Formula, Space group, System, Theory, Remark, Result
the gas-phase dissociative electron attachment e⁻ + Ir(C2H4)2 → Ir(C2H4)⁻ + C2H4, -, -, PBE0-D3(BJ)//ωB97X-D3(BJ), not checked against measurements; a ground state's spin is unsure, thermochemical threshold at 0 K 1.72 eV
the reaction RhCl(PF3)* → RhCl* + PF3* on Rh(111) precovered with 2.0 CN per nm², -, 1.01 nm² cell, optB88-vdW//rev-vdW-DF2, "the same calculation in rev-vdW-DF2 missed its lab check on clean surfaces' barriers; the barrier may be too high, as the path starts above the reactants' lowest state", "activation energy from the adsorbed reactant 1.25 eV; activation energy of the reverse reaction from the separately adsorbed products 1.64 eV; transition-state destabilization relative to the clean surface, both energies referenced to the gas (positive = less stable) 0.15 eV"
Mn substituting for Al at the Σ3 (112)[1-10] symmetric tilt grain boundary in CsCl-type NiAl, -, "substituting on the most open Al site, one solute atom per 0.80 nm²", r2SCAN meta-GGA, not checked against measurements, "solute binding energy relative to a substitutional site in bulk NiAl, negative if bound 0.04 eV"
second intermediate in the aqueous cleavage of the Si-O bond of SiF3-OB(OH)3⁻ (a cluster model of borosilicate glass) by F⁻, -, "3 further explicit waters, etchant at 1 mol/L, associative path; at this point: adduct", B3LYP-D4/C-PCM, continuum solvation is poor at so high a charge, length of the Si–O bond to the leaving group 1.702 angstrom
gas-phase reaction Ru(C2H5)Cp(CO) + Si(OH)(CH3)(OSiH3)2 → RuH(OSi(CH3)(OSiH3)2)(C2H5)Cp(CO), -, second reactant: a molecular model of a silanol beside a methyl; surface modeled: a low-k organosilicate, r2SCAN-D4//ωB97X-D3(BJ), not checked against measurements, ΔH‡(298 K) relative to separated reactants on the singlet surface 51.0 kJ/mol
otherwise H-covered Si(001)-2×1, -, "reaction Si2H6(g) → SiH3* + SiH3* (dissociative adsorption) at the two atoms of one dimer (bare Si and bare Si), 2.36 nm² cell", r2SCAN+rVV10, -, "Si-Si distance at the transition state (a bond that the reaction forms, shorter of two) 2.54 Å; Si-Si distance at the transition state (a bond that the reaction forms, longer of two) 2.94 Å; d(Si–Si) at the TS (bond cleaved) 2.41 angstrom; lower bound on ν‡ (imaginary mode, absolute value) 192 cm-1"
180° domain wall on (010) in ferroelectric orthorhombic Pca2_1 HfO₂ with N substituted for O at the wall, -, "reversal of the tetragonal pattern with no offset of the polar layers, giving a local Pbca motif, -1 charge state, defect at (0.25, 0.25, 0.25) referred to the nonpolar parent lattice, oxygen site with 4-fold coordination, wall coverage of one defect per 53 Å²", r2SCAN on r2SCAN+rVV10 geometries, "not checked against measurements; uncorrected for its images' field, which can attract the wall", domain-wall binding energy of the defect (positive = bound) 0.009 eV; energy difference between the two domains (absolute value) 0.000 eV
monoclinic InGaZnO₄, P2/m, "V_Zn–Hᵢ center, ordered-cation model, N↑ − N↓ equivalent to 1 μB at q = 0 and 0 μB at q = -1", r2SCAN meta-GGA, one charge is never the lowest (negative U), configuration-coordinate difference ΔQ between the q = 0 and q = -1 equilibrium geometries 0.95 amu^½ Å; peak atomic displacement for the 0/-1 charge-state pair 0.07 angstrom
methanol adsorbed on clean AlN(101̄0), -, "intact molecule, surface coverage 1.08 nm^-2", ωB97M-V//r2SCAN+rVV10, "not checked against measurements; at best metastable, as a reacted form is lower in r2SCAN+rVV10", E_ads (negative for stable adsorption) -1.63 eV
aqueous cleavage of the Ge-F bond of [GeF5-F]²⁻ by OH⁻, -, "dissociative mechanism, 3 additional explicit waters, etchant concentration 1 mol/L", ωB97M-V/SMD//B3LYP-D4, "this method missed its lab check; the change with temperature is unreliable; continuum solvation is poor at so high a charge; rough, as its top isn't a saddle", "free energy of activation ΔG_act (80 °C, max. rise from reactants or any prior minimum) 152.7 kJ/mol; log10 of the per-bond transition state theory rate in s⁻¹ at 80 °C in 1 M etchant -9.7"
wurtzite Al₀.₇₅Sc₀.₂₅N alloyed with Y at 8.33% of the cation sites, -, "(0001) film, 0% biaxial strain, one Al₃₂Sc₁₂Y₄N₄₈ SQS, single-domain", r2SCAN+rVV10, not checked against measurements, "piezoelectric modulus e33 2.38 C/m2; piezoelectric modulus e31 -0.74 C/m2; piezoelectric modulus e15 -0.31 C/m2; clamped-film piezoelectric coefficient e31,f -2.10 C/m2"
"aqueous Si(OSiH₃)₃–F + H2O reaction (Si–F cleavage assisted by NH₃, cluster model of fluorinated SiO₂)", -, "associative attack at 1 molar etchant, with 3 more water molecules included explicitly", ωB97M-V/SMD//B3LYP-D4, "this method missed its lab check; in ωB97M-V/SMD it lies below a neighboring minimum, so is no barrier from that side", "relative Gibbs energy of TS2 (hydrogen transfer, 25 °C, separated reactants as zero) 26.5 kJ/mol"
a-HfO₂ slab with 6.7 surface OH per nm², -, "reaction O-H* + Ru(EtCp)2 → O-Ru(EtCp)* + EtCpH (Ru(EtCp)2 = bis(ethylcyclopentadienyl)ruthenium) at a full inhibitor layer of acetic acid (bound by AcOH + OH* → C2H3O2* + H2O; 6.7 per nm²), less one molecule per cell,, 1.19 nm² surface unit cell", HSE06-D3(BJ)//r2SCAN+rVV10, "not checked against measurements; a surface atom is drawn up, over an unknown barrier; an unconfirmed saddle; one patch of a glass that a learned potential made", "E_TS relative to the separated reactants 2.21 eV; activation energy E_a referenced to the adsorbed state 2.91 eV; ΔE_TS, inhibited minus uninhibited surface, each at its best site 1.48 eV"
solution-phase ionization [Ge(HO₂)(OH)₄]⁻ + H₂O ⇄ [Ge(HO₂)(OH)₅]²⁻ + H⁺ (solvent: water), -, "ligand, in any protonation state: peroxide", LC-ωPBE-D3(BJ)/SMD//B3LYP-D4 with no outer waters and a literature proton hydration energy, the same calculation in ωB97M-V/SMD missed its lab check; the method's mean absolute error on like measurements is 4.1 log units, pK_a at 25 °C 20.9
a free-standing (110) film of 4 cation layers cut from polar orthorhombic (Pca21) Hf0.5Zr0.5O2, -, "polar axis c, Hf and Zr in alternate planes, bare", HSE06 on r2SCAN+rVV10 geometries, this method missed its lab check; the k-mesh can miss a band edge, ionization energy from the bulk VBM averaged over both surfaces 6.86 eV
gas-phase dissociative electron attachment e⁻ + 2-C5F8 → C2F5 + CF3CC⁻, -, parent molecule: octafluoro-2-pentyne, r2SCAN-D4//ωB97X-D3(BJ), not checked against measurements, thermochemical threshold at 0 K 1.06 eV